RPBE gives P migration along the hcp Ru (11-23)[1-100] symmetric tilt GB (remark: the same calculation in r2SCAN missed its lab check) a substitutional P energy relative to the most stable P site there of 0.00 eV, an energy of substitutional P paired with an Ru-site vacancy, relative to the lowest-energy P state there of 0.96 eV and a ΔE_int for P (interstitial or interstitialcy, relative to the most stable P state there) of 0.03 eV.